Calculated properties

crystal; case; theory; remark; result
bare TaN(100) (cubic, distorted); "tetrakis(dimethylamido)hafnium adsorbed on a full inhibitor layer of 3-hexyne (bound by hexyne → C6H9* + ½ H2; 3.2 per nm²), 1.54 nm² cell, gas at 10 Pa"; transition-state theory on optB88-vdW//r²SCAN+rVV10; "not checked against measurements; its electronic state is in doubt; the ideal slab's distortion is peculiar to this cell; with estimated vibrations"; log10 of the equilibrium fractional coverage by the intact molecule at 250 °C, ignoring reactions -6.4
clean Cu(111) surface; "(2,4-dimethylpentadienyl)(ethylcyclopentadienyl)ruthenium adsorbed on a full inhibitor layer of acetic acid (bound by AcOH → C2H3O2* + ½ H2; 6.7 per nm²), 1.48 nm² cell, gas at 10 Pa"; transition-state theory on optB88-vdW//r²SCAN+rVV10; "not checked against measurements; with estimated vibrations"; log10 of the equilibrium fractional coverage by the intact molecule at 250 °C, ignoring reactions -10.3
amorphous InGaZnO4 with 6.9 OH per nm²; methoxo(methyl)bis(methylcyclopentadienyl)hafnium adsorbed, 1.16 nm² cell, gas at 10 Pa; transition-state theory on ωB97M-V//r²SCAN+rVV10; "not checked against measurements; one patch of a glass that a learned potential made; the slab has a lower form"; log10 of the equilibrium fractional coverage by the intact molecule at 250 °C, ignoring reactions -3.2
clean TiN(100) surface; "MoCl5 adsorbed on a full inhibitor layer of 1,2-ethanedithiol (bound by ethanedithiol → C2H5S2* + ½ H2; 3.4 per nm²), less one molecule per cell,, 1.78 nm² cell, gas at 10 Pa"; transition-state theory on rev-vdW-DF2//r²SCAN+rVV10; "not checked against measurements; the reference layer relaxed to a lower form; with estimated vibrations"; log10 of the equilibrium fractional coverage by the intact molecule at 400 °C, ignoring reactions 0.0
amorphous SiO₂ surface with an OH density of 4.1 nm⁻²; "TiI4 adsorbed on a full inhibitor layer of (dimethylamino)trimethylsilane (bound by SiMe3(NMe2) + H* → SiC3H9* + C2H7N; 2.8 per nm²), less one molecule per cell,, 1.45 nm² cell, gas at 10 Pa"; transition-state theory on ωB97M-V//r²SCAN+rVV10; "not checked against measurements; one patch of a glass that a learned potential made; the slab has a lower form; with estimated vibrations"; log10 of the equilibrium fractional coverage by the intact molecule at 400 °C, ignoring reactions -9.6
Si(100)-(2×1), with one H on each dimer atom, carrying the product of Si-H* + MoO2Cl2 → Si-MoO2Cl* + HCl (with one of its O inserted into a bond of the surface); H2 adsorbed, 1.18 nm² cell, gas at 10 Pa; transition-state theory on HSE06-D3(BJ)//r²SCAN+rVV10; "not checked against measurements; a structure isn't fully relaxed; the precursor's own reaction is doubtful"; log10 of the equilibrium fractional coverage by the intact molecule at 250 °C, ignoring reactions -8.6
clean Rh(111) surface; "bis(ethylcyclopentadienyl)ruthenium adsorbed on a full inhibitor layer of (dimethylamino)trimethylsilane (bound by SiMe3(NMe2) → SiC5H14N* + ½ H2; 2.0 per nm²), less one molecule per cell,, 0.99 nm² cell, gas at 10 Pa"; transition-state theory on r²SCAN+rVV10; "not checked against measurements; crowded by its periodic images; r2SCAN+rVV10's magnetism here may be an artefact; with estimated vibrations"; log10 of the equilibrium fractional coverage by the intact molecule at 250 °C, ignoring reactions -3.6
hydroxylated rutile SnO2(110), with 4.7 terminal OH and 4.7 bridging OH per nm²; "bis(ethylcyclopentadienyl)ruthenium adsorbed on a full inhibitor layer of (dimethylamino)trimethylsilane (bound by SiMe3(NMe2) + H* → SiC3H9* + C2H7N; 2.3 per nm²), 1.29 nm² cell, gas at 10 Pa"; transition-state theory on HSE06-D3(BJ)//r²SCAN+rVV10; "not checked against measurements; sensitive to the slab's thickness; with estimated vibrations"; log10 of the equilibrium fractional coverage by the intact molecule at 250 °C, ignoring reactions -9.8
bare Ru(0001); "triisobutylaluminium adsorbed on a full inhibitor layer of (dimethylamino)trimethylsilane (bound by SiMe3(NMe2) → SiC5H14N* + ½ H2; 1.9 per nm²), less one molecule per cell,, 1.57 nm² cell, gas at 10 Pa"; transition-state theory on rev-vdW-DF2//r²SCAN+rVV10; "not checked against measurements; with estimated vibrations"; log10 of the equilibrium fractional coverage by the intact molecule at 250 °C, ignoring reactions 0.0
clean Mo(110) surface; "Mo(CO)6 adsorbed on a full inhibitor layer of 3-hexyne (bound by hexyne → C6H9* + ½ H2; 3.3 per nm²), 1.54 nm² cell, gas at 10 Pa"; transition-state theory on optB88-vdW//r²SCAN+rVV10; "not checked against measurements; with estimated vibrations"; log10 of the equilibrium fractional coverage by the intact molecule at 250 °C, ignoring reactions -7.7
wurtzite CoO(0001) with 5.7 bridging OH per nm² (a model of cobalt's native oxide); bis(dimethylamino)dimethylsilane adsorbed, 1.40 nm² cell, gas at 10 Pa; transition-state theory on rev-vdW-DF2//r²SCAN+rVV10; "not checked against measurements; includes a rearrangement of the surface; this method nearly closes the oxide's gap"; log10 of the equilibrium fractional coverage by the intact molecule at 250 °C, ignoring reactions -11.9
clean W(110) surface; "SiH3(NSi2H6) adsorbed on a full inhibitor layer of aniline (bound by aniline → C6H6N* + ½ H2; 2.7 per nm²), less one molecule per cell,, 1.48 nm² cell, gas at 10 Pa"; transition-state theory on rev-vdW-DF2//r²SCAN+rVV10; "not checked against measurements; with estimated vibrations"; log10 of the equilibrium fractional coverage by the intact molecule at 250 °C, ignoring reactions 0.0
hydroxylated monoclinic ZrO2(-111), with 4.5 bridging OH per nm², carrying the product of O-H* + Ru(EtCp)(NC4H4) → O-Ru(EtCp)* + pyrrole; H2 adsorbed, 1.33 nm² cell, gas at 10 Pa; transition-state theory on HSE06-D3(BJ)//r²SCAN+rVV10; "not checked against measurements; the precursor's own reaction is doubtful"; log10 of the equilibrium fractional coverage by the intact molecule at 250 °C, ignoring reactions -7.9
bare amorphous HfO₂ substrate; "HfCl4 adsorbed on a full inhibitor layer of aniline (bound by aniline → C6H6N* + H*; 1.7 per nm²), 1.19 nm² cell, gas at 10 Pa"; transition-state theory on rev-vdW-DF2//r²SCAN+rVV10; "not checked against measurements; one patch of a glass that a learned potential made; with estimated vibrations"; log10 of the equilibrium fractional coverage by the intact molecule at 250 °C, ignoring reactions 0.0
Mo native oxide, modeled as a-MoO₃ with 4.1 OH/nm²; "H2 adsorbed on a full inhibitor layer of bis(dimethylamino)dimethylsilane (bound by SiMe2(NMe2)2 + H* → SiC4H12N* + C2H7N; 2.0 per nm²), 1.46 nm² cell, gas at 10 Pa"; transition-state theory on rev-vdW-DF2//r²SCAN+rVV10; "r2SCAN+rVV10 missed its lab check on layers' densities and losses; one patch of a glass that a learned potential made"; log10 of the equilibrium fractional coverage by the intact molecule at 250 °C, ignoring reactions -7.6
amorphous Al2O3 with 7.2 OH per nm²; "Mo(CO)6 adsorbed on a full inhibitor layer of trimethoxy(phenyl)silane (bound by SiPh(OMe)3 + H* → SiC8H11O2* + CH4O; 1.8 per nm²), 1.11 nm² cell, gas at 10 Pa"; transition-state theory on optB88-vdW//r²SCAN+rVV10; "not checked against measurements; one patch of a glass that a learned potential made; the slab has a lower form; with estimated vibrations"; log10 of the equilibrium fractional coverage by the intact molecule at 250 °C, ignoring reactions -5.9